Simulation summary

L12 Ni3Sn [Pm-3m], Rh substituting for Sn, 1 in 8 by DFT-HSE06 → mean density of states in a window of roughly ±0.4 eV centred on E$_F$ 0.592 states/eV per atom
TiWB$_2$(110) slab [Amm2, orthorhombic], slab thickness = 4.4 Å by DFT-HSE06 (remark: doubtful: it includes the strain energy of another functional's geometry) → surface energy 3.48 J/m²
Nb$_4$VSn$_2$(10$\bar{1}$1) slab [R$\bar{3}$m, rhombohedral], slab thickness = 8.0 Å by DFT-HSE06 (remark: doubtful: it includes the strain energy of another functional's geometry) → surface energy 2.29 J/m²
RhPt$_2$Bi$_4$(001) slab [C2/m, monoclinic], slab thickness = 12.1 Å by vdW-DF2 → workfunction 4.26 eV
RhSbS$_3$ [P2$_1$/m, monoclinic] by rVV10 → mean atomic volume 21.5 Å3/atom
Mg$_3$S$_2$Se [Cc, monoclinic], neutral selenium on the magnesium site (site 1 of 3), 48 atoms per supercell, pure elements as reference by r2SCAN+rVV10 → defect formation energy 5.02 eV
Sr$_2$Pd$_3$Ge [R$\bar{3}$m, rhombohedral], neutral palladium on the germanium site, 24 atoms per supercell, pure elements as reference by DFT (LDA) (remark: doubtful: it includes the strain energy of another functional's geometry) → defect formation energy 0.18 eV
ZrTiSn [P4/nmm, tetragonal] by DFT-PBEsol → mean density of states in a window of roughly ±0.4 eV centred on E$_F$ 0.927 states/eV per atom
CrI$_3$ (chromic iodide) [P$\bar{3}$1m, trigonal], neutral vacancy on the chromium sublattice, 24-atom supercell by PBEsol+DMFT → maximum long-time d-shell magnetic moment in the paramagnetic phase 3.345 μ_B, max. d-shell μ$_{inst}$ 3.541 μ_B
Au$_4$In$_2$Sb [P2$_1$/m, monoclinic], neutral vacancy on the indium sublattice (6-fold site), 28 atoms per supercell, pure elements as reference by DFT-HSE06 (remark: doubtful: it includes the strain energy of another functional's geometry) → defect formation energy 0.75 eV
Ir2Cu3Al3 [P3m1], neutral Al vacancy (6-fold site), 32-atom cell, from the pure elements by vdW-DF-C09 (remark: doubtful: it includes the strain energy of another functional's geometry) → defect formation energy 2.30 eV
ordered Mg$_{0.25}$Hg$_{0.25}$Zn$_{0.5}$S [I$\bar{4}$2m, tetragonal], selenium incorporated on the sulfur sublattice, sublattice concentration 1/16 by DFT-PBEsol → substitution energy E$_{sub}$ 0.31 eV
M-yttrium orthotantalate [C2/c, monoclinic], carbon incorporated on the oxygen sublattice (3-fold site), doped with 12.5% carbon by DFT (LDA) → total spin moment per cell 2 μ_B, highest spin moment of any atom 0.417 μ_B
kapellasite (H$_6$Cu$_3$ZnO$_6$Cl$_2$), neutral zinc on the copper site, 36-atom supercell by DFT-HSE06 → calculated HOMO-LUMO gap 3.628 eV, total spin moment per cell 5 μ_B, highest spin moment of any atom 0.772 μ_B
Ti$_4$ZnN$_2$ [Cmcm, orthorhombic], neutral vacancy on the zinc sublattice, 42 atoms per supercell, pure elements as reference by DFT-r2SCAN → defect formation energy 1.69 eV
La2Pt3HfGe4 [P-4m2] by DFT-PBEsol → formation energy from the elements -0.97 eV/atom
AlAs (aluminium arsenide) [P4$_2$/mnm, tetragonal], antimony incorporated on the arsenic sublattice, sublattice concentration 1/16 by N12-SX → calculated maximum gap around the Fermi energy 2.168 eV, calculated HOMO-LUMO gap 2.168 eV [experimental value: undoped AlAs (phase not stated): band gap 2.2 eV (at 0 or 4 K)]
Hf$_2$Zr$_2$CN(100) slab [Cmmm, orthorhombic], slab thickness = 7.5 Å by r2SCAN+SOC → mean density of states in a window of roughly ±0.2 eV centred on E$_F$ 0.755 states/eV per atom
ordered In$_{0.5}$Al$_{0.5}$N [Pm, monoclinic], silicon incorporated on the nitrogen sublattice (site 3 of 8), sublattice concentration 1/16 by DFT-HSE06 → calculated maximum gap around the Fermi energy 0.329 eV, calculated HOMO-LUMO gap 0.102 eV, total spin moment per cell 1 μ_B, highest spin moment of any atom 0.226 μ_B [experimental value: In0.5Al0.5N (alloy, wurtzite, P63mc): optical gap 2.56 eV (film, sputtered on sapphire, degenerate n-type 10^20-10^21 cm-3, Burstein-Moss shifted)]
CsTl$_3$K$_4$S$_4$ [Pm, monoclinic] by DFT-r2SCAN → mean Cs–neighbor distance (13 nearest neighbors) 3.746 Å, mean Tl–neighbor distance (13 nearest neighbors) 3.698 Å
Mg$_3$Pd$_4$Al$_2$(10$\bar{1}$1) slab [P$\bar{3}$m1, trigonal], slab thickness = 10.3 Å by rev-vdW-DF2 (remark: doubtful: it includes the strain energy of another functional's geometry) → surface energy 1.51 J/m²
Hf2TiSiO8 [I-4m2] by DFT-r2SCAN → a 6.675 Å, c-axis length 6.174 Å
Pb$_2$CdS$_3$ [P$\bar{3}$m1, trigonal], selenium incorporated on the sulfur sublattice (next to 3 Cd and 3 Pb), sublattice concentration 1/27 by DFT-HSE06 (remark: doubtful: it includes the strain energy of another functional's geometry) → substitution energy E$_{sub}$ -0.05 eV
Ni$_5$Si$_2$ [Cccm, orthorhombic] by DFT-r2SCAN → mean density of states in a window of roughly ±0.4 eV centred on E$_F$ 0.571 states/eV per atom